Compound	Symmetry	System	Method	Remark	Result
underdense amorphous InGaZnO₄ of density 5.24 g/cm³	-	O atom (bonded to 1 In and 2 Ga; 3.10 Å from the defect) at interstitial H (charge -1; as H on metal; nearest metals In at 1.7 Å, Ga at 3.1 Å, Ga at 3.5 Å, Zn at 3.7 Å and Ga at 3.7 Å)	r²SCAN	such values missed their lab check; a learned potential made the glass; usually not the lowest form at this charge	¹⁷O quadrupolar coupling constant C_Q 6.57 MHz; η_Q 0.63
AlH₃ adsorbate on RuAl(100), Al-terminated	-	-	rev-vdW-DF2	this method missed its lab check	E_ad (negative = bound) -2.41 eV; energy of formation from Al(s) and H₂(g) -1.03 eV
PhSH adsorbed on Si(100)-(2×1), with one OH and one H on each dimer, and every OH on the same side of the row	-	undissociated, 0.85 molecules/nm²	r2SCAN+rVV10	-	d_min(H···S) for O-H···S hydrogen bonds donated by the surface 2.38 Å
bare W(110)	-	N atom (in C8H24N4Ta; bonded to 2 C and Ta, and to W of the surface; one of 3 alike) of reacted Ta(NMe2)5 (split into C8H24N4Ta (on W) and C2H6N (on W)), coverage 0.88 per nm²	RPBE ΔSCF on r2SCAN+rVV10 geometries	its lab check passed, but had no case like this; other products may be lower	N 1s core-level binding energy relative to E_F (calibrated against one experimental peak) 398.61 eV
lone gallium adatom on suspended monolayer graphene with a carbon monovacancy	-	at the first-order saddle point of the penetration path	r2SCAN+rVV10	-	distance of the atom from the monolayer mid-plane 0.06 Å; Bader charge of Ga 1.31 e; minimum Ga–C distance 1.74 Å; deformation energy, E_def, of the 2D sheet 2.17 eV
wurtzite GaN co-doped with Zn (8.33% of cation sites) and Ti (8.33% of cation sites)	-	(0001) film, equibiaxial strain 0%, one SQS realization, cell contents Ga₄₀Zn₄Ti₄N₄₈	LDA	the same calculation in HSE06 missed its lab check	calculated VBM–CBM gap (counting any defect levels) 1.56 eV
gas-phase reaction BH2N(CH3)2 → CH3NCH2 + BH3	-	-	r2SCAN+rVV10//PBE0-D3(BJ)	not checked against measurements	298 K enthalpy of reaction 268.8 kJ/mol
dissociation step *Ir(CH₂CHCH₂)(CH₂CHCH) → *Ir(CH₂CHCH₂) + *CH₂CHCH on the (111) facet of Ir	-	-	harmonic transition-state theory on rev-vdW-DF2	this method missed its lab check on barriers	lg(k_fwd/s⁻¹) at 200 °C 8.6; lg(k_fwd/s⁻¹) at 300 °C 9.5; lg(k_fwd/s⁻¹) at 400 °C 10.1; log10 of the site-normalized backward rate constant in s⁻¹ at unit coverages, 300 °C 9.1
non-crystalline AlOF	-	reaction Al(C2H5)* + F* + Zn(C2H5)2(g) → Al(C2H5)2* + ZnF(C2H5)(g) at a top Al atom (originally bonded to 4 F and 2 O), on a reconstructed surface, cell area 1.39 nm²	ωB97M-V//r2SCAN+rVV10	not checked against measurements; a state may be metastable; one site of one small amorphous model	ΔE of ligand uptake 1.70 eV
deposition of solid Rh from Rh(CH₂CHCH₂)₃ vapor and 27/8 equiv of gaseous (CH₃)₃CNH₂ with 21/4 CH₃CH₂CH₃ and 27/8 CH₂CNH as gaseous byproducts	-	-	ωB97M(2) with measured sublimation enthalpies	the same calculation in ωB97M-V missed its lab check	ΔH_rxn(298 K) 2.67 eV
the gas-phase dissociative electron attachment e⁻ + SnH2F2 → SnHF2⁻ + H	-	-	PBE0-D3(BJ)//ωB97X-D3(BJ)	not checked against measurements	thermodynamic threshold (T = 0 K) 0.04 eV
PtSi	Pnma	(101) surface, outer planes as cut: Si/Si/Pt/Pt at depths of 0.0/0.7/0.8/0.9 Å, axes: 5.7 × 3.6 × 6.0 Å	RPBE//rev-vdW-DF2	not checked against measurements	surface energy γ 1.11 J/m^2
[MoF₃(OH)₂(H₂O)]- in aqueous media	-	distorted octahedral, triplet	ωB97M-V/SMD//B3LYP-D4 with no outer waters	-	IAO charge on Mo 1.79 e; average IAO charge per F ligand -0.68 e; net IAO charge on the coordinated water molecule 0.14 e; mean IAO charge of the hydroxo ligands -0.45 e; IAO partial charge of the most positively charged hydrogen atom 0.433 e; spin population on Mo 1.83
t-ZrO₂ (101) slab in vacuum (P42/nmc, 5 cation layers)	-	1 adsorbed NH₃ per face per 45 Å² surface unit cell, indices based on a 3.6 × 3.6 × 5.2 Å unit cell	one-shot HSE06 on r2SCAN+rVV10 orbitals and geometries	not checked against measurements	surface energy γ (mean of both faces, relative to the crystal and free NH3 at 0 K) 0.77 J/m^2; energy above the monoclinic bulk (space group P21/c), with NH₃ referenced to the free molecule at 0 K 315.1 meV per cation; ΔE_bulk of the parent phase relative to the m-phase (P21/c) 96.6 meV per cation; adsorption energy per NH₃ relative to the bare film (negative if favorable) -1.106 eV
TiO₂ (rutile)	-	(100) film at +2% biaxial strain, space group Pnn2	PBEsol	not checked against measurements	lowest zone-center optical phonon frequency of the 24-atom cell without LO-TO splitting 51 cm-1; ω_max(Γ) (optical modes, 24-atom cell, no LO-TO splitting) 792 cm-1
near-interface Al_Zn plus H in an a-Al₂O₃/a-InGaZn₄O₇ stack	-	within non-crystalline InGaZn₄O₇, 0.1 Å from interface no. 1	HISS	one site in one model; one charge is only metastable; the glass itself may hold the carrier; the passivant doesn't stay bonded at the defect; its depth differs with its charge; the same calculation in HSE06 missed its lab check	(+2/0) charge transition level above the a-InGaZn₄O₇ VBM 3.78 eV
polar orthorhombic (Pca21) ZrO2 with N on 3.12% of the anion sites and compensating vacancies on 1.56% of the O sites	-	(111) film at -2% biaxial strain, Zr32O61N2 cell	r2SCAN+rVV10	-	mean Born charge of zirconium 5.34 e; mean Born charge of oxygen -2.69 e; mean Born charge of nitrogen -3.22 e
clean Cu(111)	-	full inhibitor layer of N,N-dimethylaniline (bound by PhNMe2 → C8H10N* + ½ H2), 2.0 molecules per nm² in a 1.48 nm² surface cell	optB88-vdW//r2SCAN+rVV10	r2SCAN+rVV10 missed its lab check on layers' densities and losses; the full layer is unfavourable at 200 °C and 100 Pa; this layer may not form	reaction energy per molecule, averaged over the layer -0.24 eV; reaction energy for returning the most weakly bound molecule to the layer -0.36 eV
Ag_2/TaC(100) (clean surface)	-	most stable structure that is 3D or stands on the surface	r2SCAN+rVV10	-	d_min(Ag-Ag) in the cluster 2.54 Å; minimum distance to surface C atoms 2.16 Å; net Bader charge of the cluster -0.20 e; net Hirshfeld spin moment of the cluster 0.0 μ_B; cluster–support adhesion energy, E_adh (gas-phase cluster fixed in the adsorbed geometry as reference, positive for binding) 1.76 eV
alpha-gallium nitride	-	Ptᵢ center, overall spin moment 0 μB when the defect charge is +2, 1 μB when it is +1	r2SCAN + one-dimensional multiphonon theory with HSE06 coupling	such values missed their lab check badly, and real capture can be far faster	hole-capture cross section of the +1 charge state at 300 K, direct multiphonon process 1.7e-21 cm²
clean rutile SnO₂(110) surface	-	reaction Sn(OCH3)2* + CH3OH(g) → Sn(OCH3)3* + H* (on O) at a top Sn atom (originally bonded to 5 O), periodic surface cell, 1.29 nm² in area	RPBE//r2SCAN+rVV10	not checked against measurements; a state may be metastable; sensitive to the slab's thickness	ΔE of ligand uptake -0.19 eV
In-Ga-Zn oxide (amorphous, 4:2:3 metal atomic ratio)	-	O atom (bonded to 2 In, 1 Ga and 1 Zn; 3.00 Å from the defect) at interstitial H (charge +1; as a hydroxyl; nearest metals Zn at 2.4 Å, In at 2.4 Å, In at 2.7 Å, In at 2.8 Å and In at 3.0 Å)	HSE06 on r2SCAN geometries	such values missed their lab check; a learned potential made the glass	¹⁷O quadrupolar coupling constant C_Q -3.18 MHz
OH-terminated α-cristobalite SiO₂(101), 4.9 single SiOH/nm²	-	reaction Hf-O-H* + HfCl4 → Hf-O-HfCl3* + HCl (next cycle's ligand exchange; following O-H* + HfCl4 → O-HfCl3* + HCl and then O-HfCl3* + H2O → O-HfCl2(OH)* + HCl and then O-HfCl2(OH)* + H2O → O-HfCl(OH)2* + HCl and then O-HfCl(OH)2* + H2O → O-Hf(OH)3* + HCl; the grafted Hf is bonded to one O and one OH of the surface), slab model with a 1.63 nm² lateral cell	r2SCAN+rVV10	this method missed its lab check on barriers; a lower path may exist	activation barrier relative to the adsorbed state 1.27 eV; TS energy vs. separated reactants -0.76 eV; E_b,rev referenced to the adsorbed products 0.11 eV; overall activation energy, largest rise from any state to a later one, with desorption included 1.33 eV
clean Mo(110)	-	reaction [CH2O]* + Mo(NtBu)2(NMe2)2 → NMe2* + [CH2O]Mo(NtBu)2(NMe2)* (Mo(NtBu)2(NMe2)2 = bis(tert-butylimido)bis(dimethylamido)molybdenum) at a full inhibitor layer of trimethoxy(propyl)silane (bound by Si(nPr)(OMe)3 → SiC5H13O2* + CH2O* + ½ H2; 2.0 per nm²), less one molecule per cell,, 1.54 nm² of surface per supercell	optB88-vdW//r2SCAN+rVV10	not checked against measurements	apparent activation energy relative to the separated reactants -0.28 eV; activation energy from the adsorbed state 1.17 eV; adsorbed-product state energy with respect to the isolated reactants -1.32 eV
elementary step COOH* + * → CO₂* + H* on tetragonal WSi₂(112) with Si termination	-	-	harmonic transition-state theory on optB88-vdW//rev-vdW-DF2	the same calculation in rev-vdW-DF2 missed its lab check on barriers	lg(k_fwd/s⁻¹) at 200 °C 12.6; lg(k_fwd/s⁻¹) at 300 °C 12.7; lg(k_fwd/s⁻¹) at 400 °C 12.8; log10 of the site-normalized backward rate constant in s⁻¹ at unit coverages, 300 °C 4.1
hydroxylated MgO(111), with 13.1 bridging OH per nm², after replacing 1.1 OH per nm² by Cl	-	0.92 nm² cell	RPBE//r2SCAN+rVV10	-	change in vacuum level on surface modification, aligned to the potential in the slab interior 0.90 eV
gaseous TaCpCl4⁺	-	doublet, cation of: tetrachloro(cyclopentadienyl)tantalum	ωB97X-D3(BJ)	-	zero-point vibrational energy (ZPVE) 2.503 eV
amorphous Si₃N₄ surface with 4.3 F atoms and 4.3 NH groups per nm²	-	reaction N-H* + MoCl5 → N-MoCl4* + HCl, 1.16 nm² of surface per supercell	HSE06-D3(BJ)//r2SCAN+rVV10	not checked against measurements; its edge-sharing tetrahedra may be unusually reactive; one patch of a glass that a learned potential made; the slab has a lower form	adsorbed-product state energy with respect to the isolated reactants -1.17 eV; ΔE_r for non-interacting reactants going to non-interacting products -0.73 eV; reaction energy for desorption of the gaseous product 0.44 eV
an isolated pair of neutral Mn and Ru atoms	-	lowest electronic state found, classical scattering by the repulsive part of the potential, by centre-of-mass energy	scalar-relativistic MP2	not checked against measurements; less sure, as one determinant describes the pair poorly; far from CCSD(T), as second order isn't enough	transport cross-section σ_tr at E = 100 eV 3.54 Å²; transport cross-section σ_tr at E = 300 eV 2.35 Å²; transport cross-section σ_tr at E = 1000 eV 1.36 Å²; transport cross-section σ_tr at E = 3000 eV 0.720 Å²
Sn-doped antipolar orthorhombic Pbca HfO₂ with 3.12% of the cation sites occupied by Sn	-	fully relaxed Hf₃₁SnO₆₄ supercell, one special quasi-random structure	r2SCAN+rVV10	-	volume per cation 32.87 Å3
lutetium tetraboride (LuB₄)	P4/mbm, No. 127	r2SCAN-optimized geometry	r2SCAN + Boltzmann transport with a constant mean free path	this method missed its lab check; the bands' parts of the mean Hall coefficient nearly cancel, so unequal scattering could change even its sign; so anisotropic that a polycrystal's value can lie far from the mean	apparent charge-carrier density from the modulus of the mean Hall constant at 295 K 1.29 ×10²² cm⁻³; Hall mobility per nanometre of carrier mean free path (T = 295 K) 1.68 cm²/(V s)
titanium disilicide (TiSi₂)	Fddd, No. 70	C54-type structure, setting with b < a < c, [011] tensile loading, remaining stresses relaxed to zero	r²SCAN	past the first instability in r2SCAN	min. Si-Si distance at max. stress (neighbors defined at zero strain) 2.58 Å; d_max(Si–Si) at peak stress over the neighbour pairs of the undeformed lattice 2.91 Å; d_min(Ti–Si) at peak stress (neighbor pairs of the unstrained lattice) 2.63 Å; largest separation of initially neighbouring titanium and silicon atoms at the highest stress reached 2.93 Å